Calculated properties

Compound, Space group, System, Method, Result
TiVCo2SnBi, I-4, no spin, r²SCAN, mean atomic volume 16.9 Å³/atom
Na2LaO(PO4), Pna21, -, GGA-PBEsol, crystal density 4.00 g/cm^3; signed distance to the hull of all other phases (positive above) 61 meV atom⁻¹
orthorhombic KDySiO4, Pnma, -, r²SCAN, E_f -3.19 eV/atom
Heusler Pd2HfSn, Fm-3m, -, "r2SCAN, with faces that a learned potential relaxed and DFT didn't", formation energy of a 5 nm nanoparticle from MLIP-relaxed slabs (no DFT relaxation) -0.462 eV/atom
ScAu2Zn, Fm-3m, -, r²SCAN, crystal density 12.05 g/cm^3; signed distance to the hull of all other phases (positive above) 30 meV atom⁻¹; E_coh 3.73 eV/atom; total density of states (TDOS) at EF 0.45 per eV per atom
rhombohedral scandium aluminum oxide (ScAl3O6), R3, (01-15) facet, r²SCAN, γ_surf 1.88 J/m^2
Y27Ge53, C2, -, r²SCAN, mean specific surface energy of the Wulff polyhedron 0.37 J/m^2; area fraction of the dominant facet family in the Wulff shape 72 %; equilibrium crystal shape (ECS) flatness 4.49; particle elongation (Gibbs–Wulff construction) 1.03; equilibrium morphology sphericity 0.62; formation energy of a 5 nm nanoparticle -0.551 eV/atom
Rb8WP4, Fd-3m, -, HSE, calculated electronic band gap 0.00 eV
Cs2Rh2Cu4As5, I4/mmm, -, r²SCAN, magnetic moment per atom 0.00 Bohr magnetons per atom
Ir2TaO6, P42/mnm, -, r²SCAN, bulk modulus B0 280 GPa
Zn2Mo3O8, P63mc, -, r2SCAN+U, crystal density 6.35 g/cm^3; signed distance to the hull of all other phases (positive above) 94 meV atom⁻¹
rhombohedral Mg4CrRhV6O16, R-3m, (10-14) facet, r²SCAN, CH4 adsorption energy ΔE_ads in the molecular state from r2SCAN -0.29 eV